RuB2 [Pmmn, #59], (100)-oriented surface, d_slab = 18.5 Å; r2SCAN; work function 5.03 eV
La2Ir3PtSn4 [P-4m2, #115], neutral Ir vacancy (V_Ir) (5-fold site), 30 atoms per supercell, pure elements as reference; HSE06 (remark: doubtful: it includes the strain energy of another functional's geometry); ΔEf 1.21 eV